Calculated properties

GGA-PBEsol predicts that a (001)-oriented NbTa2Ge6 surface [C222] (20.4 Å thick film) (remark: doubtful: it includes the strain energy of another functional's geometry) has a surface energy of 2.04 J/m^2.

PET-OMAD-S (machine-learned potential) predicts that a (11-20)-oriented Si2CGe surface [R3m] (10.1 Å thick film) (remark: doubtful: the cells may differ in a second way, such as a distortion that only some of them made, so their differences needn't come from the stated change) has a surface energy of 0.56 J/m^2.

r²SCAN gives a (11-20)-oriented Hf2CN surface [R-3m] (9.7 Å thick film) (remark: doubtful: it includes the strain energy of another functional's geometry) a surface energy of 3.55 J/m^2.

GGA-PBE gives a (11-20)-oriented ordered Mg0.75Zn0.25O surface [R-3m] (6.0 Å thick film) a surface energy of 1.87 J/m^2.

BLYP gives a (100)-oriented BiMgK surface [P4/nmm] (4.9 Å thick film) a surface energy of 0.28 J/m^2.

r²SCAN predicts that a (11-20)-oriented MoTaCN surface [P3m1] (4.4 Å thick film) has a surface energy of 2.92 J/m^2.

EAM (force field) predicts that a (010)-oriented WTa surface [P2/m] (6.8 Å thick film) has a surface energy of 2.26 J/m^2.

EAM (force field) gives a (010)-oriented Al3Ag surface [C2/m] (8.9 Å thick film) a surface energy of 1.09 J/m^2.

PET-MAD-S 1.6+D3(BJ) (machine-learned potential) gives a (11-20)-oriented ordered CdS0.5Se0.5 surface [P3m1] (8.6 Å thick film) a surface energy of 0.47 J/m^2.

MACE-MPA-0 (machine-learned potential) predicts that a (001)-oriented CdHf2 surface [I4/mmm] (20.6 Å thick film) has a surface energy of 2.52 J/m^2.

GGA-PBE gives the (001) surface of HfTa2C3 [Immm] (4.8 Å film) a surface energy of 3.83 J/m^2.

GGA-PBE gives the (100) surface of Co2NiCu [I4/mmm] (6.9 Å film) (remark: doubtful: it includes the strain energy of another functional's geometry) a surface energy of 2.08 J/m^2.

GGA-PBE predicts that a (010)-oriented MoIrO5 surface [Amm2] (9.8 Å thick film) has a surface energy of 0.63 J/m^2.

GGA-PBEsol predicts that a (11-20)-oriented CuPt-ordered GaAs0.5Sb0.5 surface (4.2 Å thick film) has a surface energy of 0.48 J/m^2.

CHGNet 0.3.0 (machine-learned potential) gives a (110)-oriented half-Heusler zirconium nickel stannide surface (6.4 Å thick film) a surface energy of 1.07 J/m^2.

MACE-MPA-0 (machine-learned potential) predicts that a (001)-oriented CuSr2O4 surface [I4/mmm] (12.1 Å thick film) has a surface energy of 0.50 J/m^2.

GGA-PBE predicts that a (11-20)-oriented Cu3Au surface [R-3m] (6.7 Å thick film) (remark: doubtful: it includes the strain energy of another functional's geometry) has a surface energy of 1.46 J/m^2.

GGA-PBE gives the (11-20) surface of CdZnTe2 [R3m] (9.0 Å film) a surface energy of 0.19 J/m^2.

revPBE predicts that a (010)-oriented ordered Ta0.5Nb0.5As0.5P0.5 surface [Imm2] (3.4 Å thick film) (remark: doubtful: it includes the strain energy of another functional's geometry) has a surface energy of 1.65 J/m^2.

PET-OMAD-S (machine-learned potential) gives the (001) surface of rock-salt ScS [Fm-3m] (7.7 Å film) a surface energy of 0.60 J/m^2.

LDA gives the (010) surface of CaHfPt2 [Amm2] (6.8 Å film) a surface energy of 1.47 J/m^2.

r²SCAN gives a (110)-oriented half-Heusler BiNiY surface (13.5 Å thick film) a surface energy of 1.21 J/m^2.

GGA-PBEsol gives a (100)-oriented Ni2YSi2 surface [I4/mmm] (5.9 Å thick film) a surface energy of 2.03 J/m^2.

In experiments on Au (Fm-3m), the mean surface energy is 1.37 J/m² (in ultra high vacuum or helium). MACE-MPA-0 (machine-learned potential) gives the (110) surface plane of Au (gold) [Im-3m] (11.5 Å thick film) a surface energy of 0.73 J/m^2.

PET-MAD-S 1.6 (machine-learned potential) gives a (100)-oriented Au4NI surface [I-4m2] (7.2 Å thick film) a surface energy of -0.11 J/m^2.

PET-OMat-S (machine-learned potential) gives a (001)-oriented FeB-type hafnium monosilicide surface [Pnma] (7.8 Å thick film) a surface energy of 2.21 J/m^2.

BLYP predicts that a (100)-oriented Fe2LaAsN surface [Cmcm] (5.8 Å thick film) (remark: doubtful: it includes the strain energy of another functional's geometry) has a surface energy of 1.29 J/m^2.

When Co (Fm-3m) is measured, the mean surface energy is 1.95 J/m² (solid at melting point). MACE-MPA-0 (machine-learned potential) predicts that a (001)-oriented fcc cobalt metal surface (5.3 Å thick film) has a surface energy of 2.65 J/m^2.

GGA-PBEsol gives a (11-20)-oriented NiPdSi surface [P3m1] (7.9 Å thick film) a surface energy of 1.58 J/m^2.

AM05 predicts that a (100)-oriented Ti2Nb3HfC6 surface [C2/m] (13.3 Å thick film) (remark: doubtful: it includes the strain energy of another functional's geometry) has a surface energy of 1.86 J/m^2.

GGA-PBE gives a (100)-oriented Ga3PSb2 surface [I-4m2] (8.5 Å thick film) a surface energy of 0.46 J/m^2.

PET-OMat-S (machine-learned potential) predicts that a (110)-oriented ordered Rb0.5Na0.5Cl0.5I0.5 surface [P4mm] (9.7 Å thick film) has a surface energy of 0.09 J/m^2.